First-principles data

β-Ga2O3, N substituting for O neighboring a missing Ga atom (N_O–v_Ga), charge -1, spin 1/2, on the Ga site with 4 O at a mean 1.84 Å and the O site with 3 Ga at a mean 1.87 Å, about C1 symmetry, nucleus: Ga with 3 O at 1.83 to 1.88 Å and 1 N at 1.93 Å, 1.93 Å from the atom with the most spin; HSE06 (remark: this charge is never the stable one); ⁶⁹Ga quadrupole coupling constant: 37.1 MHz; EFG asymmetry parameter η: 0.52; ∫(ρ↑ − ρ↓) dV over the atom's Voronoi cell: 0.005 electrons; spin-up minus spin-down s occupation in the atom's PAW sphere: -0.006 electrons; N_p↑ − N_p↓ in the atom's PAW sphere: -0.003 electrons; atomic d spin population ρ_d (PAW sphere): 0.009 electrons
monoclinic Ga1 In1 O4 Zn1 (space group P2/m, No. 10), Al substituting for Ga neighboring a missing Zn atom (Al_Ga–v_Zn), Ga and Zn ordered in rows, charge -1, spin 1/2, about C1 symmetry, nucleus: Ga with 4 O at 1.83 to 1.89 Å, 2.39 Å from the atom with the most spin; PBEsol on HSE06 geometries (remark: this charge is never the stable one); ⁶⁹Ga quadrupole coupling constant: -17.7 MHz; ∫(ρ↑ − ρ↓) dV over the atom's Voronoi cell: -0.004 electrons
α-GaN, missing Ga atom neighboring a H interstitial defect (v_Ga–H_i), charge 0, spin 1, about Cs symmetry, nucleus: Ga with 4 N at 1.93 to 1.95 Å, 1.93 Å from the atom with the most spin, mean of 2 alike, the higher in isotropic coupling's size of 2 such; PBEsol on HSE06 geometries; ⁶⁹Ga quadrupole coupling constant: 10.2 MHz; ∫(ρ↑ − ρ↓) dV over the atom's Voronoi cell: -0.001 electrons
rutile TiO2, Ga substituting for Ti (Ga_Ti), charge +1, spin 1, about Cs symmetry, nucleus: Ga with 6 O at 1.93 to 2.02 Å, part of the defect, 2.02 Å from the atom with the most spin; r²SCAN on HSE06 geometries; ⁶⁹Ga quadrupole coupling constant: 5.23 MHz; ∫(ρ↑ − ρ↓) dV over the atom's Voronoi cell: -0.013 electrons